Simulation summary

r2SCAN run on Mo36N19 (molybdenum nitride) [C2/m], neutral N vacancy, N-rich finished: formation energy = 1.76 eV
r2SCAN run on Ta2Ti2Cu3NaO12 [Pn-3], neutral O vacancy, O-rich finished: formation energy = 4.25 eV
r2SCAN+rVV10 run on Sb7O6F3 [R3m], neutral Sb vacancy, Sb-rich finished: formation energy = 0.64 eV
r2SCAN run on Ge5O25As6 [R-3], neutral O vacancy, O-rich finished: formation energy = 2.22 eV
PBEsol run on La2OsO5 (lanthanum osmium oxide) [I4/m], neutral O vacancy, O-rich finished: formation energy = 3.94 eV
r2SCAN+U run on CoBa2SbO6 [P-6m2], neutral O vacancy, O-rich finished: formation energy = 2.52 eV
r2SCAN+rVV10 run on monoclinic FeAsO4 [P21/c], neutral O vacancy, O-rich finished: formation energy = 2.45 eV
r2SCAN run on Ta2Ni3Pd3 intermetallic [P4mm], neutral Ni vacancy, Ni-rich finished: formation energy = 1.72 eV